Computed values

[DFT-r2SCAN] LaRhIn4Si2 (space group P4/mmm): formation energy per atom = -0.4 eV/atom
[DFT-HSE06] MoWO6 (space group R3m) (remark: doubtful): reciprocal of the direction-averaged inverse hole effective mass = 1.617 m₀
[DFT-HSE06] aluminum nitride, [11-20], [1-100] shear strain component = +3.38%: effective mass of electrons = 0.30 m₀
[PET-OMAD-S (machine-learned potential)] Al2B2N3As (space group R3m) (remark: without LO-TO splitting): highest-frequency Γ mode without LO–TO splitting = 1055 cm⁻¹
[DFT-PBEsol] SnMg2S4 (space group I-42m), biaxially strained by +2.4% in the (100) plane: calculated lowest direct bandgap = 2.320 eV [lab value: unstrained SnMg2S4 (orthorhombic, Pnma): band gap = 2.05 eV (approximate)]
[DFT-r2SCAN] gallium monoxide (space group P4_12_12): atomic volume = 16 A^3/atom
[TM] Ti2YN3 (space group I4/mmm), biaxially strained by +2% in the (001) plane: atomic volume = 12 A^3/atom
[EAM (force field)] Ni4AuCo3 (space group Cm): VRH shear modulus G = 57.75 GPa, aggregate Young's modulus Y (VRH) = 155.1 GPa, Poisson's ratio (Voigt–Reuss–Hill average) = 0.343, speed of sound (longitudinal, polycrystalline) = 4.754 km/s, transverse wave speed cT in a polycrystalline solid = 2.323 km/s, θD from elastic constants = 341.2 K
[DFT-PBEsol] MnFe5GeGa (space group Amm2), +1.5% uniaxial strain along [010]: net magnetic moment μ = 1.4 μB/atom
[DFT-PBEsol] Ga4NP2As (space group P3m1): formation energy per atom = -0.2 eV/atom
[CAM-B3LYP] Ga2TeSe4 (space group I4/m), +2% uniaxial strain along [001], other dimensions held: calculated electronic band gap = 4.8 eV
[DFT-PBEsol] TiZrRb4As4 (space group I222): lowest optical-branch frequency at the BZ center (negative for an imaginary mode) = 50.00 cm⁻¹
[DFT (LDA)] N2O (space group Pnma), at 6 GPa: calculated electronic band gap = 5.5 eV
[PET-OMat-S (machine-learned potential)] ZnGa2N (space group Cmcm) (remark: without LO-TO splitting): highest-frequency Γ mode without LO–TO splitting = 402 cm⁻¹
[DFT-PBEsol] PuGa (space group I4/mmm): calculated electronic band gap = 0.0 eV
[DFT-PBEsol] W2Se (space group C2/m): formation energy per atom = 0.1 eV/atom
[vdW-DF3-opt2] Cd4S3Te (space group Pm): formation energy per atom = -0.6 eV/atom
[DFT-HSE06] Sc2Pt9Ga (space group P4/mmm): incompressibility = 226 GPa
[DFT-PBEsol] CuCoBa2N (space group P4/mmm), in the Ba2CoAuN lattice: elastic modulus C33 = 239.8 GPa, elastic modulus C44 = 16.91 GPa, Poisson's ratio (Voigt–Reuss–Hill average) = 0.283, speed of sound (longitudinal, polycrystalline) = 4.007 km/s, transverse wave speed cT in a polycrystalline solid = 2.205 km/s, θD from elastic constants = 259.4 K
[DFT-r2SCAN] IrTa4 (space group I4/m): N(E) within ~0.2 eV of EF = 0.545 states/eV per atom
[DFT-HSE06] NbPSe (space group P4/nmm), in the UPSe lattice: N(E) within ~0.2 eV of EF = 0.382 states/eV per atom
[optB88-vdW] Nb3TaS8 (space group Imm2), 1.5 GPa: N(E) within ~0.4 eV of EF = 0.690 states/eV per atom
[DFT (LDA)] InScY2N4 (space group Pmm2) (remark: doubtful: it includes the strain energy of another functional's geometry): formation energy per atom = -1.8 eV/atom
[PET-OMat-S (machine-learned potential)] LaPt4ZnGa2 (space group R-3m): formation energy per atom = -0.8 eV/atom